{"compound": "Si-O cleavage by aqueous acetic acid in a Si(OSiH₃)₂F-OSiH₃ cluster representing SiO₂", "system": "associative attack at 1 molar etchant, with 3 more water molecules included explicitly", "method": "PBE0-D3(BJ)/SMD//B3LYP-D4", "remark": "this method missed its lab check", "G(reactant complex) − G(separated reactants) at 25 °C [kJ/mol]": 26.6, "free energy of the Si–O bond-forming transition state TS1 relative to the isolated reactants at 25 °C [kJ/mol]": 65.4, "free energy of the adduct intermediate relative to the isolated reactants at 25 °C [kJ/mol]": 60.5, "Gibbs free energy ΔG at 25 °C of the second transition state, in which the Si–O bond breaks and H is transferred, referenced to infinitely separated reactants [kJ/mol]": 85.0, "relative free energy of the product complex (PC) at 25 °C, with the sum of the isolated reactants set to zero [kJ/mol]": 64.9}
{"compound": "B–N bond cleavage in B(NH₂)₂–NHB(NH₂)₂ (cluster model of BN) by aqueous F⁻", "system": "associative attack at 1 molar etchant, with 3 more water molecules included explicitly", "method": "DLPNO-CCSD(T)/CBS//B3LYP-D4 plus ωB97M-V/SMD solvation", "remark": "this method missed its lab check", "G(reactant complex) − G(separated reactants) at 25 °C [kJ/mol]": 37.6, "free energy of the B–F bond-forming transition state TS1 relative to the isolated reactants at 25 °C [kJ/mol]": 106.8, "G_rel of the 1st intermediate (adduct, T = 25 °C, referenced to separated reactants) [kJ/mol]": 83.7, "relative Gibbs energy of TS2 (hydrogen transfer, 25 °C, separated reactants as zero) [kJ/mol]": 107.3, "Gibbs energy ΔG of the 2nd intermediate (addition complex) relative to the infinitely separated reactants at 25 °C [kJ/mol]": 105.2, "free energy of the third transition state (B-N bond breaking) with respect to the isolated reactants at 25 °C [kJ/mol]": 125.5}